The (0001) surface of trigonal Cd5MnO4(OH)7F2 in P3m1, No. 156 (NSP calculation) was studied in r2SCAN+rVV10, where its surface energy equals 0.42 J/m².